DFT results

When a defect pair of Mg substituting for Zn and Li in an interstitial position in wurtzite ZnO (charge +1, Cs symmetry, local vibrational mode: the highest of 5) is calculated with r2SCAN (remark: may lie within the host's longitudinal optical band), the proportion of the vibrational mode's kinetic energy localised on the lithium of the defect is 0.34, the fractional contribution to the mode's kinetic energy from the largest contributor of 3 oxygen atoms 1.92 Å from the defect's lithium is 0.07, the mode kinetic energy fraction on O at 1.92 Å from the defect Li atom (2nd highest value among 3 such neighbors) is 0.05, the kinetic energy distribution (KED) fraction for the more strongly contributing of 2 O atoms located 1.96 Å from the defect Mg is 0.03, the proportion of the vibrational mode's kinetic energy carried by an O neighbour 1.92 Å away from the Li of the defect (3rd greatest share of 3 such neighbours) is 0.02 and the kinetic energy distribution (KED) fraction for the more weakly contributing of 2 O atoms located 1.96 Å from the defect Mg is 0.02.

We ran r2SCAN on a defect pair of C substituting for Al and Si substituting for Al in sapphire (Al2O3) (charge -1, C1 symmetry, local vibrational mode: the 5th highest of 5, mostly of atoms other than the defect's C and Si) (remark: may lie within the host's longitudinal optical band) and found that its fractional contribution to the kinetic energy of the mode from one oxygen atom located 1.63 Å from the defect silicon is 0.37, its fractional contribution to the kinetic energy of the mode from one oxygen atom located 1.61 Å from the defect silicon is 0.19, its fractional contribution to the kinetic energy of the mode from one oxygen atom located 1.60 Å from the defect silicon is 0.18, its proportion of the vibrational mode's kinetic energy localised on the silicon of the defect is 0.04 and its proportion of the vibrational mode's kinetic energy localised on the carbon of the defect is 0.03.

When a defect pair of Be substituting for Ga and a Ga antisite on the Sb site in cubic GaSb (charge -1, C3v symmetry, local vibrational mode: the 2nd highest of 2 found about its light atoms) is calculated with r2SCAN, the proportion of the vibrational mode's kinetic energy localised on the beryllium of the defect is 0.86 and the displacement angle θ relative to ⟨111⟩ (defect Be) is 0 degrees.

When a defect pair of P substituting for N and a N monovacancy in hexagonal GaN (charge +3, Cs symmetry, local vibrational mode: the 3rd highest of 3, in a phonon gap) is calculated with r2SCAN, the proportion of the vibrational mode's kinetic energy localised on the phosphorus of the defect is 0.68, the fraction of the mode's kinetic energy on a Ga atom 2.18 Å from the defect's P atom is 0.09, the fraction of the mode's kinetic energy on a Ga atom 2.25 Å from the defect's P atom (larger fraction of 2 such atoms) is 0.07, the fraction of the mode's kinetic energy on a Ga atom 2.20 Å from the defect's P atom is 0.06, the mode KE fraction on one Ga at 2.25 Å from defect P (lower of 2 values) is 0.06 and the tilt of the defect P atom's oscillation direction away from the c-axis is 45 degrees.

We ran r2SCAN on a defect pair of a Be monovacancy and H in an interstitial position in wurtzite BeO (P6_3mc) (charge 0, C1 symmetry, local vibrational mode: the only one, mainly a stretch of O-H) and found that its proportion of the vibrational mode's kinetic energy localised on the hydrogen of the defect is 0.94, its fractional contribution to the kinetic energy of the mode from one oxygen atom located 0.99 Å from the defect hydrogen is 0.06 and its tilt of the defect H atom's oscillation direction away from the c-axis is 71 degrees.

We ran r2SCAN on a defect pair of C substituting for As and H in an interstitial position in zinc-blende BAs (charge 0, C3v symmetry, local vibrational mode: the 3rd highest of 9, shared by the defect's H and C, 2-fold degenerate) and found that its proportion of the vibrational mode's kinetic energy localised on the hydrogen of the defect is 0.28, its proportion of the vibrational mode's kinetic energy localised on the carbon of the defect is 0.26, its fraction of the mode's kinetic energy on a B atom 1.70 Å from the defect's C atom (largest fraction among 3 such atoms) is 0.14, its 2nd largest fractional contribution to the mode kinetic energy among the 3 B neighbours 1.70 Å away from the C of the defect is 0.14 and its fraction of the mode's kinetic energy on a B atom 1.70 Å from the defect's C atom (3rd largest fraction among 3 such atoms) is 0.14.

When a defect pair of a Ti monovacancy and H in an interstitial position in rutile (TiO2) (charge -3, Cs symmetry, local vibrational mode: the highest of 2, mainly a stretch of O-H) is calculated with r2SCAN (remark: the perfect host has unstable modes in r2SCAN), the proportion of the vibrational mode's kinetic energy localised on the hydrogen of the defect is 0.94, the fractional contribution to the kinetic energy of the mode from one oxygen atom located 0.97 Å from the defect hydrogen is 0.06 and the tilt of the defect H atom's oscillation direction away from the c-axis is 23 degrees.

We ran r2SCAN on a defect pair of a P antisite on the In site and a P antisite on the In site in cubic InP (F-43m) (charge -2, C1 symmetry, local vibrational mode: the 4th highest of 10 found about its light atoms) (remark: further local modes may be missing) and found that its fraction of the mode's kinetic energy on one P atom 2.22 Å from the defect P atom is 0.34, its fraction of the mode's kinetic energy on one P atom 2.17 Å from the defect P atom is 0.20, its fractional contribution to the mode's kinetic energy from the defect's other phosphorus atom is 0.15, its fraction of the mode's kinetic energy on one of the two P atoms of the defect is 0.15, its fraction of the mode's kinetic energy on one P atom 2.25 Å from the defect P atom is 0.11 and its fraction of the mode's kinetic energy on one P atom 2.23 Å from the defect P atom is 0.02.

We ran r2SCAN on a defect pair of C substituting for B and H in an interstitial position in c-BN (charge 0, C3v symmetry, local vibrational mode: the highest of 2, mainly a stretch of C-H) and found that its proportion of the vibrational mode's kinetic energy localised on the hydrogen of the defect is 0.94, its proportion of the vibrational mode's kinetic energy localised on the carbon of the defect is 0.05 and its displacement angle θ relative to ⟨111⟩ (defect H) is 1 degrees.

When a defect pair of a Ge monovacancy and H in an interstitial position in alpha-quartz GeO2 (charge -1, C1 symmetry, local vibrational mode: the highest of 5, mainly a stretch of O-H) is calculated with r2SCAN, the proportion of the vibrational mode's kinetic energy localised on the hydrogen of the defect is 0.93, the fractional contribution to the kinetic energy of the mode from one oxygen atom located 1.02 Å from the defect hydrogen is 0.06 and the tilt of the defect H atom's oscillation direction away from the c-axis is 85 degrees.

We ran r2SCAN on a defect pair of Si substituting for In and the O self-interstitial in cubic In2O3 (charge +1, C1 symmetry, local vibrational mode: the 3rd highest of 5 found about its light atoms, mainly a stretch of O-Si) and found that its fractional contribution to the kinetic energy of the mode from one oxygen atom located 1.72 Å from the defect silicon is 0.37, its proportion of the vibrational mode's kinetic energy localised on the silicon of the defect is 0.35, its proportion of the vibrational mode's kinetic energy localised on the oxygen of the defect is 0.06, its fractional contribution to the kinetic energy of the mode from one oxygen atom located 1.76 Å from the defect silicon is 0.05, its fraction of the mode's kinetic energy on one O atom 1.47 Å from the defect O atom is 0.04 and its fractional contribution to the kinetic energy of the mode from one oxygen atom located 1.70 Å from the defect silicon is 0.04.

When Mg on Si's site next to Si on C's site in 4H-SiC (P63mc) (4H polytype, charge -1, C3v symmetry, local vibrational mode: the 3rd highest of 4, 2-fold degenerate, in a phonon gap) is calculated with r2SCAN, the fraction of the mode's kinetic energy on a C atom 2.40 Å from the defect's Mg atom is 0.19, the fraction of the mode's kinetic energy on a C atom 2.03 Å from the defect's Mg atom (largest fraction among 3 such atoms) is 0.17, the 2nd largest fractional contribution to the mode kinetic energy among the 3 C neighbours 2.03 Å away from the Mg of the defect is 0.16, the fraction of the mode's kinetic energy on a C atom 2.03 Å from the defect's Mg atom (3rd largest fraction among 3 such atoms) is 0.15, the proportion of the vibrational mode's kinetic energy localised on the magnesium of the defect is 0.11 and the fraction of the mode's kinetic energy on a Si atom 2.62 Å from the defect's Mg atom (larger fraction of 2 such atoms) is 0.04.